rock-salt HfC (Fm-3m), +3% biaxial strain in the (111) plane by GW (G₀W₀@PBE) -> theoretical VBM–CBM gap 0.00 eV
LN-type zinc metatitanate, +1.5% biaxial strain in the (0001) plane by DFT-PBEsol (remark: without LO-TO splitting) -> highest phonon wavenumber at q = 0 (without LO–TO splitting) 750 cm-1
AlBAs2 (P-4m2), +1% biaxial strain in the (001) plane by DFT-r2SCAN -> theoretical VBM–CBM gap 0.96 eV
Fe₉Ge (C2/m, No. 12), at 10 GPa by DFT-HSE06 -> theoretical VBM–CBM gap 0.00 eV
CdGe₂Br₆ (C2/m, No. 12) by DFT (LDA) -> formation energy per atom -0.93 eV per atom
ZnLa₂VO₆ (R3̄, No. 148) by r²SCAN+D3(BJ) -> V/N 11.9 Å³ per atom
NiCo₂SiGe (P6̄m2, No. 187), at 6 GPa by DFT-r2SCAN -> ρ0λ along c 14.68 10⁻¹⁶ Ω m²
Pt₃Ni₂Cu (P4/mmm, No. 123) by DFT-r2SCAN -> near-Fermi-level density of states (DOS, window half-width ≈ 0.2 eV) 0.839 states/eV per atom, degree of spin polarisation around EF -58.22 %, highest spin magnetic moment among all atomic sites 1.007 μ_B
ε-cobalt monosilicide, +3% uniaxial strain along [111], other dimensions held by DFT-r2SCAN -> strain energy per atom 11.60 meV atom⁻¹, axial stress under uniaxial loading (tensile positive) 11.32 GPa
PbCd₃Se₃Te (Pmm2, No. 25), +1.5% biaxial strain in the (010) plane by DFT-r2SCAN -> unit-cell edge length a 4.546 Å, b-axis length 8.988 Å, unit-cell parameter c 6.537 Å, density 5.651 g/cc, nearest-neighbor distance averaged over all atoms 2.724 Å, distance from selenium to the closest atom in its first coordination shell 2.659 Å
Nb2Te (P4/nmm) by DFT (LDA) -> near-Fermi-level density of states (DOS, window half-width ≈ 0.2 eV) 0.768 states/eV per atom
Ca4SeTe3 (Cmmm) by TPSSh -> theoretical VBM–CBM gap 2.20 eV
Zr3TiO8 (P-43m), +1.6% biaxial strain in the (001) plane by DFT-HSE06 -> theoretical direct band gap 5.092 eV
BaIn₂Te₄ (Cccm, No. 66) by WC -> theoretical direct band gap 1.231 eV
HfTaWMo (Pm, No. 6) by DFT-PBEsol -> compression modulus 211 GPa
ordered Mg₀.₂₅Hg₀.₂₅Zn₀.₅Te₀.₂₅Se₀.₇₅ (Cm, No. 8) by DFT-HSE06 -> me* 0.13 mₑ
Hf₃Al₄B₂ (R32, No. 155) by PET-OMat-S (machine-learned potential) -> formation energy per atom -0.20 eV per atom
KLi₂F₃ (Immm, No. 71) by r²SCAN+SOC -> me* 0.64 mₑ
Cs₃AgBr₄ (Pm3̄m, No. 221) by PET-OMAD-S (machine-learned potential) -> compression modulus 16 GPa
LaBrClI (Pm), +3.38% shear strain between [100] and [010] by DFT-r2SCAN (remark: without LO-TO splitting) -> highest phonon wavenumber at q = 0 (without LO–TO splitting) 213 cm-1
ordered LaTe₀.₅S₀.₅ (R3̄m, No. 166) by SevenNet-l3i5 (machine-learned potential) -> formation energy per atom -1.88 eV per atom
ordered In₀.₇₅Ga₀.₂₅Sb₀.₂₅P₀.₂₅As₀.₅ (Cm, No. 8) by DFT (LDA) (remark: doubtful: it includes the strain energy of another functional's geometry) -> formation energy per atom -0.14 eV per atom
Pb₂Cd₃STe₄ (R3m, No. 160) by GW (G₀W₀@r²SCAN) -> theoretical VBM–CBM gap 1.64 eV
NaSrSb (F4̄3m, No. 216) by PBEsol+D3 -> me* 0.18 mₑ
Li3VTe4 (P-43m) by HISS (remark: without LO-TO splitting) -> highest phonon wavenumber at q = 0 (without LO–TO splitting) 375 cm-1
Pb2ZnSSe2 (Imm2) by DFT-HSE06 -> theoretical VBM–CBM gap 1.44 eV
TiSiC2 (P-4m2), +2% uniaxial strain along [001], other dimensions held by GW (G₀W₀@PBEsol) -> theoretical VBM–CBM gap 0.76 eV
RhSn₂ (Fm3̄m, No. 225), -2% biaxial strain in the (001) plane by PET-MAD-S 1.6 (machine-learned potential) -> strain energy per atom 7.242 meV atom⁻¹, average in-plane stress (tensile positive) -2.752 GPa
Ti₂TaMo₃ (P3m1, No. 156) by MACE-MPA-0 (machine-learned potential) -> V/N 16.3 Å³ per atom
ZrSn₂Se₆ (C2/m, No. 12) by r²SCAN+rVV10 -> lowest optical-branch frequency at the BZ center (negative for an imaginary mode) 24.18 cm-1
ScCuS₂ (P3m1, No. 156) by DFT-r2SCAN -> lowest optical-branch frequency at the BZ center (negative for an imaginary mode) 100.3 cm-1
HgPO₂I (P2₁/m, No. 11) by rVV10 (remark: doubtful: it relaxed to a cell whose proportions differ from the given one's by over 8%) -> me* 0.69 mₑ